Simulation summary

When cubic Cl6In2Zr (space group Fm-3m) is calculated with the Bethe-Salpeter equation (on r2SCAN's bands), the lowest singlet exciton binding energy from the Bethe–Salpeter equation is 0.691 eV, the energy of the first bright exciton relative to the lowest singlet exciton is 208 meV, the total oscillator strength per unit volume of the lowest-energy bright exciton is 0.68 per nm³ and the energy of the lowest singlet exciton relative to the lowest triplet is 58.8 meV. We ran r2SCAN+rVV10 on orthorhombic AuCsI2 (space group Pnma) and found that its ρ_calc is 5.61 g/cm^3, its ΔE vs. competing phases is 74 meV per atom and its cohesive energy is 2.76 eV/atom.